* Ba2HfZrF12 [C222]: PBEsol E_form -3.9 eV atom⁻¹
* Rh2O3(II)-type gallium(III) oxide: r2SCAN+D3(BJ) E_form -2.1 eV atom⁻¹ [observed: Ga2O3 (monoclinic, C2/m): formation enthalpy = -1089.1 kJ/mol, or -2.2576 eV/atom (298 K)]
* Ga4Al4AsSb7 [Cm]: r2SCAN E_form -0.3 eV atom⁻¹
* CsFeF4 [P4/nmm]: PBEsol (remark: not the ground state) E_form -2.4 eV atom⁻¹
* Ag2BrCl3 [Pm]: LDA (remark: doubtful: it includes the strain energy of another functional's geometry) E_form -0.5 eV atom⁻¹
* Sc2Ga3AlN6 [Cmmm]: PET-OMat-S (machine-learned potential) E_form -0.8 eV atom⁻¹
* HfTa5Ag2 [P-4m2]: r2SCAN E_form 0.2 eV atom⁻¹
* CoNiCu2 [P2/m]: MACE-MPA-0 (machine-learned potential) E_form 0.1 eV atom⁻¹
* Ta3NbW4 [Pmmm]: HSE06 E_form -0.1 eV atom⁻¹
* Al3GaPAs2Sb [P1]: PET-OMat-S (machine-learned potential) E_form -0.4 eV atom⁻¹
* Pd5Se4 [P21/c]: vdW-DF2 E_form -0.3 eV atom⁻¹
* ScGeBiTe4 [R3m], atomically thin sheet, 1 monolayer: r2SCAN+rVV10 E_form -0.5 eV atom⁻¹
* BaSrNiF6 [P3m1]: WC E_form -3.1 eV atom⁻¹
* BaCaZnP2 [Cmc21]: r2SCAN E_form -1.2 eV atom⁻¹
* Mo4S2Te5Se [Pm]: PET-OMat-S (machine-learned potential) (remark: doubtful: it includes the strain energy of another functional's geometry) E_form -0.5 eV atom⁻¹
* Y2Ir3Ga [P63/mmc]: PBEsol E_form -0.8 eV atom⁻¹